Simulation summary

When Li3Cd2SbO6 (space group C2/m) is calculated with r2SCAN, the volume is 11.2 Å³ per atom.
When Sr₄Hf₃Si(BO₃)₈ (space group #2) is calculated with G0W0@r²SCAN, the calculated electronic energy gap E_g in the G0W0 approximation is 8.34 eV.
We ran r²SCAN+U+rVV10 on Zn2Mo3O8 (space group P63mc) and found that its crystallographic density D_x is 6.40 g/cm3 and its energy above the convex hull of competing phases is 87 meV/atom.
We ran r2SCAN on MgVO₂(101̄7) surface (space group #166) (remark: may be polar) and found that its surface energy per unit area is 1.70 J/m^2.
When the (10-13) surface of Ti3Ga2N2 (space group P-3m1) is calculated with r2SCAN, the surface energy per unit area is 1.38 J/m^2.
When HfPd₂Au (space group #139) is calculated with r²SCAN with the RPA's correction, the average E_f of a set of vacancies after RPA correction is 1.98 eV.
We ran r2SCAN on Ba2Ni2GaP (space group Cmc21) and found that its net magnetization is 0.00 μ_B/atom.
We ran r2SCAN on Y₂Pt (space group #62) and found that its net magnetization is 0.00 μ_B/atom.
When PbS (space group Cmcm) is calculated with the study of doping limits (r²SCAN+rVV10, against HSE06's band edges), the depth of the n-type pinning level below the bottom of the conduction band is -0.04 eV and the p-type Fermi-level pinning energy above the valence-band maximum is -0.11 eV.
We ran r²SCAN+rVV10 on Pt₂Cu(001) surface (space group #12) and found that its surface energy per unit area is 2.06 J/m^2.
We ran r2SCAN on Tl₂WO₄(001) surface (space group #5) and found that its ionization energy is 5.73 eV.
We ran HSEsol on Ta₄C₃N (space group #221) and found that its formation energy from the elements is -0.85 eV atom⁻¹.